First-principles data

formula & space group & case & experiment & method & remark & calculated band gap [eV] \\
\hline
lithium zinc germanate & Pmn2$_1$ & - & - & HISS & - & 6.02 \\
CaSc$_4$Pd$_5$ (110) surface & P4/mmm & 7.0 Å slab & - & HSE06 hybrid DFT & - & 0.00 \\
RbNaMgO$_2$ & - & slab cut parallel to the (001) plane, ~9 Å thick, indexed on the ordered crystal's axes & - & HSE06 hybrid DFT & - & 2.87 \\
Na$_2$AgCl$_3$ (100) surface & Immm & 7.9 Å slab & - & HSE06 hybrid DFT & - & 3.77 \\
TlAuI$_6$ & C2/m & - & - & HSE06 hybrid DFT & - & 2.04 \\
Pt$_4$Au$_5$ (110) surface & I4/mmm & 12.1 Å slab & - & HSE06 hybrid DFT & - & 0.00 \\
Mg$_2$ZnN$_2$ (110) surface & I4/mmm & 13.3 Å slab & - & rev-vdW-DF2 & - & 0.88 \\
potassium hexafluoroarsenate (010) surface & C2/m & 7.7 Å slab & - & HISS & - & 9.73 \\
Sn$_2$Ge$_3$C & Imm2 & - & - & HSE06 hybrid DFT & - & 0.00 \\
CdHg4STe4 & Imm2 & (100) surface, 4.5 Å film & - & r2SCAN meta-GGA & - & 1.70 \\
AuSn4Sb2 & C2/m & (100) surface, 5.9 Å film & - & r2SCAN meta-GGA & - & 0.00 \\
AuAgIn & I4mm & (110) surface, 9.0 Å film & - & DFT-LDA & - & 0.00 \\
α′-Ag3In & Pm-3m & (111) surface, 4.8 Å film & - & DFT (PBEsol) & - & 0.00 \\
LuAu$_4$ & I4/m & - & - & r²SCAN+SOC & - & 0.00 \\
Mg3Cd2BeS3Te3 & Cm & - & - & HSE06 hybrid DFT & - & 2.35 \\
BeZn$_2$SeTe$_2$ (11$\bar{2}$0) surface & P3m1 & 4.1 Å slab & - & HISS & - & 3.94 \\
SrCaNH & Imma & - & - & HSE06 hybrid DFT & - & 2.29 \\
BaSnNb2O8 & C2/m & (110) surface, 10.0 Å film & - & r²SCAN+SOC & - & 4.32 \\
Lu2Au2In & P4/mbm & (100) surface, 3.9 Å film & - & HISS & - & 0.00 \\
Hf$_3$UN$_4$ & Pm$\bar{3}$m & - & - & DFT (PBEsol) & - & 0.00 \\
Zr$_2$Ga & P6$_3$/mmc & - & Zr2Ga (C16, I4/mcm): band gap 0 eV (a metal, no gap) & DFT (PBEsol) & - & 0.00 \\
perovskite calcium ferrate(IV) & Pnma & (100)-oriented surface, 7.9 Å slab & - & HSE06 hybrid DFT & doubtful & 0.62 \\
LiCaGaN2 & P21/c & (010) surface, 10.3 Å film & - & r²SCAN+D4 & - & 2.15 \\
HfZr$_4$PtS$_{12}$ & C2/m & - & - & HSE06+D3(BJ) & - & 1.73 \\
Pb7S2Se2Te3 & P-1 & (110) surface, 8.5 Å film & - & r²SCAN+rVV10 & - & 1.13 \\
Y3CoTe & P21/m & (010) surface, 5.8 Å film & - & HISS+SOC & - & 0.00 \\
GaAl$_3$As$_3$Sb (11$\bar{2}$0) surface & P3m1 & 8.2 Å slab & - & HSE06 hybrid DFT & - & 1.93 \\
TaAu2Cu & P4mm & (110) surface, 6.1 Å film & - & MS-PBEl & - & 0.00 \\
Cu$_2$AlBSe$_4$ (100) surface & I$\bar{4}$ & 10.8 Å slab & - & HISS+SOC & - & 1.38 \\
Li2PdI6 & P-31m & - & - & HSE06+D3 & - & 1.37 \\
SrScHfPt$_2$ & - & slab cut parallel to the (100) plane, approximately 9 Å thick, with Au on the outermost Pt sites & - & HSE06 hybrid DFT & - & 0.00 \\
BaSrCu$_2$Si$_2$ & P$\bar{3}$m1 & - & - & r2SCAN meta-GGA & - & 0.00 \\